crystal	functional	dipole moment μ [D]
gaseous Nb(NH2NH)F4	ωB97X-D3(BJ)	6.75